We ran r2SCAN molecular dynamics on a recoiling Sb atom in Sb2Te3 (tetradymite structure, bonded to 6 Te, 140-atom cell at 0 K, at r2SCAN+rVV10's lattice, kicked about 3° off [0001], 53° from pointing at a bonded neighbour, on a line that passes 2.2 Å from the Te atom 4.8 Å ahead) (remark: not checked against measurements) and found that its stored energy E$_{stored}$ of the relaxed displacement damage from a primary knock-on atom of 4.38 eV is 1.10 eV, its stored energy E$_{stored}$ of the relaxed displacement damage from a primary knock-on atom of 4.8 eV is 1.10 eV, its stored energy E$_{stored}$ of the relaxed displacement damage from a primary knock-on atom of 5.76 eV is 1.10 eV and its stored energy E$_{stored}$ of the relaxed displacement damage from a primary knock-on atom of 6.91 eV is 1.10 eV.